Within ωB97M-V//ωB97X-D3(BJ), the gas-phase ion-pair formation e⁻ + InHEt → InH⁻ + C2H5⁺ + e⁻ (remark: not checked against measurements) is found to have a reaction threshold energy from thermochemistry at 0 K of 8.66 eV.
Within ωB97M-V//ωB97X-D3(BJ), electron ionization of gaseous Cr(CO)5 with neutral loss of Cr(CO)4 to leave CO⁺ and 2 free electrons is found to have a reaction threshold energy from thermochemistry at 0 K of 15.75 eV.
Within B2GP-PLYP-D3(BJ)//ωB97X-D3(BJ), the TaO(OH)2⁻ + OH channel of dissociative attachment to TaO(OH)3 in the gas phase (remark: not checked against measurements) is found to have a reaction threshold energy from thermochemistry at 0 K of 4.37 eV.
the gas-phase dissociative ionization e⁻ + SiMe(NH2) → Si(NH2)⁺ + CH3 + 2 e⁻ was studied in r2SCAN-D4//ωB97X-D3(BJ) (remark: not checked against measurements), where its reaction threshold energy from thermochemistry at 0 K equals 9.88 eV.
the SiF⁺ + F + 2e⁻ channel in electron ionization of gaseous SiF2 was studied in B2GP-PLYP-D3(BJ)//ωB97X-D3(BJ) (remark: not checked against measurements), where its reaction threshold energy from thermochemistry at 0 K equals 13.88 eV.
the gas-phase dissociative ionization e⁻ + W(NMe2) → W⁺ + NMe2 + 2 e⁻ was studied in ωB97M-V//ωB97X-D3(BJ) (remark: not checked against measurements), where its reaction threshold energy from thermochemistry at 0 K equals 11.17 eV.
Within PBE0-D3(BJ)//ωB97X-D3(BJ), the gas-phase ion-pair formation e⁻ + MeN=CH2 → CH3NCH⁺ + H⁻ + e⁻ (parent molecule: N-methylmethanimine) (remark: not checked against measurements) is found to have a reaction threshold energy from thermochemistry at 0 K of 9.80 eV.
Within r2SCAN-D4//ωB97X-D3(BJ), the gas-phase dissociative electron attachment e⁻ + TaCl4(OiPr) → TaCl3(OiPr)⁻ + Cl (remark: not checked against measurements) is found to have a reaction threshold energy from thermochemistry at 0 K of 2.68 eV.
the reaction AlCl(NH2)(g) + e⁻ → Al(NH2)⁺(g) + Cl⁻(g) + e⁻ was studied in r2SCAN-D4//ωB97X-D3(BJ) (remark: not checked against measurements), where its reaction threshold energy from thermochemistry at 0 K equals 8.26 eV.
the reaction AlFI2(g) + e⁻ → AlI2⁺(g) + F⁻(g) + e⁻ was studied in CCSD(T)//ωB97X-D3(BJ) (remark: not checked against measurements), where its reaction threshold energy from thermochemistry at 0 K equals 10.32 eV.
Within B2GP-PLYP-D3(BJ)//ωB97X-D3(BJ), the gas-phase DEA channel NH2OH + e⁻ → NH2 + OH⁻ (parent molecule: hydroxylamine) (remark: not checked against measurements) is found to have a reaction threshold energy from thermochemistry at 0 K of 0.79 eV.
Within PBE0-D3(BJ)//ωB97X-D3(BJ), dissociative ionization of gaseous PN by electron impact to give P + N⁺ + 2 e⁻ (parent molecule: phosphorus mononitride) (remark: not checked against measurements) is found to have a reaction threshold energy from thermochemistry at 0 K of 20.60 eV.